Computed values

* monoclinic ordered In0.5Ga0.25Al0.25N in Pc, #7, (001) plane strained biaxially by +1.6%: PBEsol lattice constant a 5.810 Å, lattice constant b 6.792 Å, lattice constant c 5.684 Å, density 5.985 g/cm³, mean distance to the nearest neighbour 1.986 Å, shortest distance from N to its first shell of neighbours 1.913 Å
* MgCd2Zn2Te5 in Imm2: PBEsol lattice constant a 4.447 Å, lattice constant b 4.453 Å, lattice constant c 31.76 Å, density 5.375 g/cm³, mean distance to the nearest neighbour 2.705 Å, shortest distance from Mg to its first shell of neighbours 2.768 Å
* trigonal Ti3Ta3Al2C4 in P3m1, #156: r2SCAN lattice constant a 3.101 Å, lattice constant c 18.71 Å, density 8.403 g/cm³, mean distance to the nearest neighbour 2.259 Å
* monoclinic MgCoO2 in Cm, #8, (100) plane strained biaxially by -1%: PBE lattice constant a 5.716 Å, lattice constant b 3.242 Å, lattice constant c 5.103 Å, density 4.048 g/cm³, mean distance to the nearest neighbour 1.954 Å, shortest distance from Co to its first shell of neighbours 1.950 Å